| compound | system | functional | Si(central)–P(leaving) bond length [Å] |
|---|---|---|---|
| second intermediate in the aqueous cleavage of the Si-P bond of SiF3-PH2 (a cluster model of phosphorus-doped silicon) by HF | 3 further explicit waters, etchant at 1 mol/L, associative path; at this point: adduct | B3LYP-D4/C-PCM | 2.442 |